crystal  space group  system  method  remark  volume [Å³ per atom]
Ba3Ru2MnO9  No. 194  -  PBE+U  -  14
InSb2AlN4  No. 115  -  LDA  -  15
YSc4N5  No. 12  -2% equibiaxial strain in (001)  r2SCAN  -  12
KLaFeTaO6  P4mm  -  MACE-MPA-0 (machine-learned potential)  not the ground state  13